Simulation summary

Calculations on grain-boundary Ni in bcc Mo, S3 (112)[1-10] symmetric tilt boundary (substitutional at a Mo site 1.4 Å from the GB plane, one solute per 0.73 nm²) with r2SCAN (remark: this method missed its lab check) yield a solute segregation energy, referenced to a substitutional site in bulk Mo (negative values favour segregation) of -0.43 eV.

Calculations on Pt at the Mo(001)/TiN(001) coincidence interface (0.79 nm² of interface per solute atom, surface cell ratio 8:9, relative rotation 45°, residual TiN strain -0.7% / -0.7%) with RPBE (remark: not checked against measurements; an idealized interface, with no sites tried inside the TiN) yield a lowest segregation energy, referenced to a substitutional site in bulk Mo (negative values favour segregation) of -2.58 eV.